Q: What does DFT-r2SCAN give for tetragonal Mn2B in I4/mcm?
A: The max. atomic moment is 2.62 μ_B, the J<sub>s</sub> is 0.03 T, the absolute DOS spin polarization at E<sub>F</sub> is 39 % and the energy by which FM order is favored over the best competing order is -277 meV per magnetic atom.

Task: estimate the r2SCAN+U+rVV10 result for NdFeO<sub>3</sub> perovskite.
Answer: elastic shear modulus 87 GPa and Young's modulus 226 GPa

Task: estimate the DFT-r2SCAN result for LuMg2SbO6 in R3.
Answer: volumetric mass density 6.38 g/cm3, signed distance to the hull of all other phases (positive above) 17 meV/atom and cohesive energy per atom 5.45 eV/atom

Q: What does DFT-r2SCAN give for Ca<sub>3</sub>PI<sub>3</sub> in I4<sub>1</sub>32?
A: The elastic shear modulus is 17 GPa and the Young's modulus is 42 GPa.

Task: estimate the DD-RSH-CAM with spin-orbit coupling result for CuSbS<sub>3</sub> in R-3.
Answer: calculated bandgap 1.10 eV

Task: estimate the r2SCAN+rVV10 result for Bi3SbTe6 in P21/m.
Answer: B<sub>0</sub> 26 GPa

Task: estimate the DFT-r2SCAN result for L10 PtCd.
Answer: ΔE<sub>f</sub> -0.40 eV/atom

Task: estimate the DFT-HSE06 result for KGeON in Pca2<sub>1</sub>.
Answer: calculated lowest direct bandgap 4.55 eV and calculated band gap in the presence of spin-orbit coupling 4.54 eV